1. Hf4Pt3Au (Pm): r²SCAN Hf 5d PDOS per atom integrated over occupied states 3.0, band center ε_5d − EF of occupied Hf states -2.91 eV, Pt 5d PDOS per atom integrated over occupied states 8.8, band center ε_5d − EF of occupied Pt states -4.23 eV, Au 5d PDOS per atom integrated over occupied states 9.4, band center ε_5d − EF of occupied Au states -5.88 eV
2. trigonal Sc2C (P-3m1): r²SCAN Sc 3d PDOS per atom integrated over occupied states 1.7, band center ε_3d − EF of occupied Sc states -1.81 eV, C 2p PDOS per atom integrated over occupied states 3.5, band center ε_2p − EF of occupied C states -2.25 eV
3. YNiBN (P4/nmm): r²SCAN N 2p PDOS per atom integrated over occupied states 4.1, band center ε_2p − EF of occupied N states -4.84 eV
4. YUC2 (R-3m): r²SCAN Y 4d PDOS per atom integrated over occupied states 1.7, U 6d PDOS per atom integrated over occupied states 2.7, U 5f PDOS per atom integrated over occupied states 2.5, band center ε_5f − EF of occupied U states -1.00 eV, C 2p PDOS per atom integrated over occupied states 3.1, band center ε_2p − EF of occupied C states -1.74 eV